Simulation summary

gittinsite (CaZrSi₂O₇)
functional: r2SCAN
calculated VBM–CBM gap: 5.34 eV

Ba₄Sr₃Ca₂(010) slab (space group #12), 6.7 Å film
functional: PET-OMAD-S (machine-learned potential)
E_surf: 0.26 J m⁻²

Y₇CoIrTe₂ (space group #8)
functional: MACE-MPA-0 (machine-learned potential)
G_H: 30.20 GPa
aggregate Young's modulus Y (VRH): 78.43 GPa
maximum zone-centre phonon frequency ω_max of the modelled cell: 176.4 cm⁻¹
ΔH_mix relative to Y₇Co₂Te₂ (Imm2) and Y₇Ir₂Te₂ (Imm2): -0.744 meV atom⁻¹
Poisson's ratio (Voigt–Reuss–Hill average): 0.298
polycrystalline longitudinal elastic wave velocity v_l: 4.059 km s⁻¹

CaAg₄Zn₂(100) slab (space group #139), 10.4 Å film
functional: PBEsol
remark: doubtful
electronic DOS in a window of about ±0.2 eV centered on the Fermi energy: 0.421 states/eV per atom

YSc4InN6 (space group P3m1), Ti substituting for Sc (site 3 of 4), 1 in 12
functional: LDA
remark: doubtful: it includes the strain energy of another functional's geometry
substitution energy E_sub: 0.28 eV

AuInSn (space group P42/mmc), Mg substituting for Sn, 1 in 8
functional: r2SCAN-L
remark: doubtful: it includes the strain energy of another functional's geometry
substitution energy E_sub: -0.79 eV

La5Ru2Zn (space group Fmmm), neutral Ru vacancy, 32-atom cell
functional: r2SCAN
average outward displacement of the defect's nearest neighbors: 0.105 Å
largest host-atom relaxation distance: 0.215 Å

Ti₂PdN(112̄0) slab (space group #194), 7.4 Å film
functional: HSE06
calculated VBM–CBM gap: 0.00 eV

V₅RhSi₂ (space group #115), ruthenium incorporated on the rhodium sublattice, 1 in 4
functional: rev-vdW-DF2
electronic DOS in a window of about ±0.4 eV centered on the Fermi energy: 0.664 states/eV per atom

LuFe₄Ge₂(100) slab (space group #136), 3.5 Å film
functional: HSE06
remark: doubtful: it includes the strain energy of another functional's geometry
E_surf: 1.61 J m⁻²

Cu₂SiGeO₆ (space group #25)
functional: rev-vdW-DF2
volume: 12.0 Å³/atom

Cd₈S₃Se₃Te₂ (space group #6), neutral selenium-on-sulfur antisite (site 1 of 2), 32-atom cell, from the pure elements
functional: PET-OMAD-S (machine-learned potential)
energy of formation: 0.12 eV

ScHf2Pt9 (space group P4/mmm), neutral Hf vacancy, 24-atom cell
functional: HISS
electronic DOS in a window of about ±0.4 eV centered on the Fermi energy: 0.490 states/eV per atom

Au4Cu2Zn3 (space group C2/m), (001) surface, 17.7 Å film
functional: r2SCAN+SOC
remark: doubtful: it includes the strain energy of another functional's geometry
E_surf: 0.94 J m⁻²

Sr3In2As4 (space group C2/m), (110) surface, 12.1 Å film
functional: HSE12s
calculated minimum direct band gap: 1.406 eV

HfZrMoRh (space group #99), palladium incorporated on the rhodium sublattice, 1 in 8
functional: r2SCAN
a-axis lattice constant: 3.298 Å
lattice parameter c: 6.584 Å
average bond length at the dopant site (8 nearest neighbors): 2.878 Å
relative variation of the volume per atom: 0.335 %

MnP-type PdSi (space group Pnma), In substituting for Pd, 1 in 16
functional: PBEsol
electronic DOS in a window of about ±0.4 eV centered on the Fermi energy: 0.318 states/eV per atom

1T-NbS₂, selenium incorporated on the sulfur sublattice, 1 in 18
functional: optB88-vdW
remark: doubtful: it includes the strain energy of another functional's geometry
substitution energy E_sub: 0.62 eV

Y5ScAsS5 (space group P1)
functional: PET-MAD-S 1.6 (machine-learned potential)
volume: 21.1 Å³/atom

BaPtZn (space group P63/mmc), Cd substituting for Zn, 1 in 12
functional: PBEsol
substitution energy E_sub: 0.30 eV

PdCuAl2 (space group Fm-3m), Au substituting for Pd, 1 in 8
functional: r2SCAN+rVV10
electronic DOS in a window of about ±0.4 eV centered on the Fermi energy: 0.193 states/eV per atom

Mn₂Rh₆B (space group #225), neutral interstitial hydrogen, 36-atom cell
functional: r2SCAN
largest host-atom relaxation distance: 0.080 Å

Hf₃Zr₃VBi₂ (space group #157)
functional: HSE06
electronic DOS in a window of about ±0.4 eV centered on the Fermi energy: 0.591 states/eV per atom

Ti₄CuGaN₂ (space group #187)
functional: optB86b-vdW
electronic DOS in a window of about ±0.4 eV centered on the Fermi energy: 0.588 states/eV per atom